Simulation summary

With r2SCAN, we obtain for Y8As3S4 in C2/m an elastic shear modulus of 53.6 GPa, a Young's modulus of 133 GPa, a Poisson's coefficient ν of 0.24, a ρ of 4.95 g/cm^3, an incompressibility K of 83.9 GPa and a universal elastic anisotropy index of 0.70.
Calculations on La4NiZn in F-43m, no. 216 with r2SCAN yield an absorptive part of the interband relative permittivity at 0.5 eV of 98, an absorptive part of the interband relative permittivity at 0.75 eV of 77, an absorptive part of the interband relative permittivity at 1 eV of 64, an absorptive part of the interband relative permittivity at 1.25 eV of 51, an absorptive part of the interband relative permittivity at 1.5 eV of 37 and an absorptive part of the interband relative permittivity at 2 eV of 20.
Calculations on LiScS2 in R-3m with HSE06 yield a calculated bandgap of 2.52 eV.
With r2SCAN+rVV10, we obtain for Fr2RbInI6 in Fm-3m, no. 225 a valence-band separation E_v1 − E_v2 of 0.00 eV.
With r2SCAN, we obtain for YZr3N4 in Pm-3m a λ at the reflectance dip of 430 nm and a dip reflectance of 7 %.
With r2SCAN, we obtain for NdPmO2Se in P3m1, no. 156 (remark: 4f levels left out) a distance to the convex hull of 1 meV atom⁻¹ and a ρ of 6.88 g/cm^3.
With r2SCAN+U, we obtain for InV3O8 in P1, no. 1 a Pugh's ductility index (B/G) of 3.07, a longitudinal acoustic velocity of 6.72 km s⁻¹, a shear sound velocity of 3.20 km s⁻¹, a Debye sound velocity v_D of 3.60 km s⁻¹, a θ_D of 463 K and a minimum lattice thermal conductivity κ_min of 1.4 W/(m K).
Calculations on C10H8CoN2S2 in C2/c, no. 15 with r2SCAN+rVV10 yield a V_zz(N) of -5.25 ×10²¹ V/m², an EFG asymmetry (N) of 0.18, a magnitude of C_Q(N) of 2.60 MHz, a maximum nitrogen nuclear quadrupole resonance (NQR) frequency of 2.06 MHz, a V_zz(Co) of 3.96 ×10²¹ V/m² and an EFG asymmetry (Co) of 0.72.